First-principles data

| Formula | Case | Functional | Remark | Result |
|---|---|---|---|---|
| a-InGaZnO4 model prepared by cooling at 3 K/ps | Zn atom (with a share of the trapped electrons; neighbours O at 1.97, 1.98 and 1.99 Å; nearest metal In at 2.58 Å; 1.99 Å from the defect) at an O vacancy (charge 0; the missing O was bonded to 1 In, 1 Ga and 1 Zn; nearest metals In at 1.7 Å, Zn at 2.0 Å, Ga at 2.1 Å, Zn at 2.8 Å and Ga at 3.1 Å) | HSE06 ΔSCF on r2SCAN geometries | not checked against measurements; a learned potential made the glass; it may ionize in a larger cell | Zn 2p core-level shift (CLS) from the mean Zn binding energy in the pristine film -0.41 eV |
| amorphous In-Zn oxide (In:Zn = 1:5) | Zn atom (neighbours O at 1.94, 1.98, 2.05, 2.16 and 2.41 Å; nearest metal Zn at 2.81 Å), defect-free, quenched sample 2 | HSE06 ΔSCF on r2SCAN geometries | not checked against measurements; a learned potential made the glass | Zn 2p core-level shift (CLS) from the mean Zn binding energy in the pristine film 0.16 eV |
| amorphous ternary oxide containing indium and zinc in a mole ratio of 1 to 1 | Zn atom (neighbours O at 1.91, 1.93 and 2.04 Å; H at 1.70 Å; nearest metal Zn at 2.97 Å; 1.7 Å from the defect) at an O vacancy holding two H (charge +2; as one H on metal and a hydroxyl; the missing O was bonded to 3 In and 1 Zn; nearest metals Zn at 1.9 Å, In at 2.2 Å, In at 2.2 Å, In at 2.7 Å and Zn at 3.3 Å) | HSE06 ΔSCF on r2SCAN geometries | not checked against measurements; a learned potential made the glass; the structure isn't a minimum in HSE06; without the cell's charged background, about 0.2 eV higher per unit of positive charge | Zn 2p core-level shift (CLS) from the mean Zn binding energy in the pristine film 0.47 eV |
| a-In–Ga–Zn–O with cation ratio In:Ga:Zn = 1:3:6 | Zn atom (neighbours O at 1.85, 1.88 and 1.93 Å; nearest metal Zn at 2.81 Å; 2.71 Å from the defect) at interstitial H (charge +1; as a hydroxyl; nearest metals Ga at 2.4 Å, Zn at 2.6 Å, Zn at 2.7 Å, Zn at 2.8 Å and Ga at 3.2 Å) | r2SCAN ΔSCF | not checked against measurements; a learned potential made the glass; without the cell's charged background, about 0.2 eV higher per unit of positive charge | Zn 2p core-level shift (CLS) from the mean Zn binding energy in the pristine film 0.44 eV |
| a-In–Ga–Zn–O with cation ratio In:Ga:Zn = 4:2:3 | Zn atom (with a share of the trapped electrons; neighbours O at 1.94, 2.11 and 2.11 Å; nearest metal Ga at 2.46 Å; 4.82 Å from the defect) at interstitial H (charge -1; as a hydroxyl; nearest metals In at 2.3 Å, In at 2.5 Å, Zn at 2.5 Å, In at 2.6 Å and In at 2.8 Å) | HSE06 ΔSCF on r2SCAN geometries | not checked against measurements; a learned potential made the glass; metals trap two of the electrons, and in HSE06 such forms are almost never as stable as charge +1; without the cell's charged background, about 0.2 eV higher per unit of positive charge | Zn 2p core-level shift (CLS) from the mean Zn binding energy in the pristine film 0.30 eV |
| a-In–Ga–Zn–O with cation ratio In:Ga:Zn = 5:1:3 | Zn atom (neighbours O at 1.93, 1.97, 2.01 and 2.02 Å; nearest metal In at 3.05 Å; 2.17 Å from the defect) at interstitial H (charge +1; as a hydroxyl; nearest metals Zn at 2.2 Å, Ga at 2.5 Å, In at 2.7 Å, In at 2.7 Å and In at 2.7 Å) | LAK ΔSCF on r2SCAN geometries | not checked against measurements; a learned potential made the glass; the structure isn't a minimum in HSE06; without the cell's charged background, about 0.2 eV higher per unit of positive charge | Zn 2p core-level shift (CLS) from the mean Zn binding energy in the pristine film 0.32 eV |
| amorphous Ga-Zn oxide (Ga:Zn = 1:5) | Zn atom (neighbours O at 1.84, 1.90 and 1.92 Å; nearest metal Zn at 2.97 Å), defect-free, quenched sample 2 | LAK ΔSCF on r2SCAN geometries | not checked against measurements; a learned potential made the glass | Zn 2p core-level shift (CLS) from the mean Zn binding energy in the pristine film 0.41 eV |
| a-In–Ga–Zn–O with cation ratio In:Ga:Zn = 5:1:6 | Zn atom (neighbours O at 1.93, 1.96, 1.97 and 2.01 Å; nearest metal Zn at 2.73 Å), defect-free, quenched sample 1 | r2SCAN ΔSCF | not checked against measurements; a learned potential made the glass | Zn 2p core-level shift (CLS) from the mean Zn binding energy in the pristine film -0.16 eV |
| a-In–Ga–Zn–O with cation ratio In:Ga:Zn = 1:1:2 | Zn atom (neighbours O at 1.93, 2.02, 2.02 and 2.03 Å; nearest metal Zn at 2.93 Å; 3.92 Å from the defect) at interstitial H (charge +1; as a hydroxyl; nearest metals Zn at 2.3 Å, In at 2.5 Å, Zn at 2.6 Å, In at 2.7 Å and Zn at 3.2 Å) | r2SCAN ΔSCF | not checked against measurements; a learned potential made the glass; without the cell's charged background, about 0.2 eV higher per unit of positive charge | Zn 2p core-level shift (CLS) from the mean Zn binding energy in the pristine film -0.09 eV |
| a-In–Ga–Zn–O with cation ratio In:Ga:Zn = 2:1:1 | Zn atom (neighbours O at 1.87, 1.93, 2.07 and 2.10 Å; nearest metal In at 3.02 Å), defect-free, quenched sample 5 | HSE06 ΔSCF on r2SCAN geometries | not checked against measurements; a learned potential made the glass | Zn 2p core-level shift (CLS) from the mean Zn binding energy in the pristine film 0.05 eV |
| a-In–Ga–Zn–O with cation ratio In:Ga:Zn = 3:1:2 | Zn atom (neighbours O at 1.94, 1.96, 2.11 and 2.18 Å; H at 1.78 Å; nearest metal Ga at 3.00 Å; 1.77 Å from the defect) at an O vacancy holding one H (charge +1; as H on metal; the missing O was bonded to 2 In, 1 Ga and 1 Zn; nearest metals Zn at 1.8 Å, In at 2.0 Å, In at 2.1 Å, Ga at 2.8 Å and Ga at 3.5 Å) | HSE06 ΔSCF on r2SCAN geometries | not checked against measurements; a learned potential made the glass; without the cell's charged background, about 0.2 eV higher per unit of positive charge | Zn 2p core-level shift (CLS) from the mean Zn binding energy in the pristine film -0.02 eV |
| a-In–Ga–Zn–O with cation ratio In:Ga:Zn = 1:2:1 | Zn atom (neighbours O at 1.92, 1.96 and 1.99 Å; H at 1.69 Å; nearest metal Ga at 2.91 Å; 1.69 Å from the defect) at an O vacancy holding one H (charge -1; as H on metal; the missing O was bonded to 1 Ga and 3 Zn; nearest metals Zn at 1.7 Å, Zn at 1.8 Å, Zn at 2.3 Å, Ga at 2.8 Å and In at 3.5 Å) | LAK ΔSCF on r2SCAN geometries | not checked against measurements; a learned potential made the glass; metals trap two of the electrons, and in HSE06 such forms are almost never as stable as charge +1; without the cell's charged background, about 0.2 eV higher per unit of positive charge | Zn 2p core-level shift (CLS) from the mean Zn binding energy in the pristine film 0.25 eV |
| amorphous ternary oxide containing gallium and zinc in a mole ratio of 2 to 1 | Zn atom (neighbours O at 1.92, 1.98 and 2.08 Å; H at 1.75 Å; nearest metal Zn at 2.95 Å; 1.75 Å from the defect) at an O vacancy holding one H (charge -1; as H on metal; the missing O was bonded to 2 Ga and 2 Zn; nearest metals Ga at 1.1 Å, Ga at 1.7 Å, Zn at 2.5 Å, Ga at 3.2 Å and Zn at 3.4 Å) | HSE06 ΔSCF on r2SCAN geometries | not checked against measurements; a learned potential made the glass; metals trap two of the electrons, and in HSE06 such forms are almost never as stable as charge +1; includes a lasting rearrangement of the glass; without the cell's charged background, about 0.2 eV higher per unit of positive charge | Zn 2p core-level shift (CLS) from the mean Zn binding energy in the pristine film 0.05 eV |
| wurtzite ZnO | zinc self-interstitial (Zn_{i}), charge +2, atom: Zn with 6 O at 2.03 to 2.33 Å and 6 Zn at 2.42 to 2.68 Å, part of the defect | HSE06 ΔSCF on r2SCAN geometries | such values missed their lab check, which had only other elements | change in zinc 2p binding energy from its perfect-crystal value 2.20 eV |
| a-In–Ga–Zn–O with cation ratio In:Ga:Zn = 2:1:2 | Zn atom (neighbours O at 1.84, 1.93, 1.97 and 2.12 Å; nearest metal In at 2.85 Å; 3.42 Å from the defect) at interstitial H (charge +1; as a hydroxyl; nearest metals In at 2.5 Å, In at 2.7 Å, In at 2.8 Å, Zn at 2.8 Å and In at 2.9 Å) | r2SCAN ΔSCF | not checked against measurements; a learned potential made the glass; includes a lasting rearrangement of the glass; without the cell's charged background, about 0.2 eV higher per unit of positive charge | Zn 2p core-level shift (CLS) from the mean Zn binding energy in the pristine film -0.41 eV |
| amorphous SiO2/amorphous InGaZnO4 heterostructure | Zn atom (bonded to 4 O at 1.93 to 2.13 Å; 4.1 Å from the defect's centre; 3.2 Å into the amorphous InGaZnO4 from the interface) at a Ga vacancy with added H (charge 0; 2.8 Å into the amorphous InGaZnO4 from the interface) in a stack | HSE06 ΔSCF | atoms' shifts narrowly missed their lab check; one small model of the interface; includes a wider rearrangement of the stack | Zn 2p chemical shift from the average binding energy in the bulk-like region of the amorphous InGaZnO4 in the absence of the defect 0.42 eV |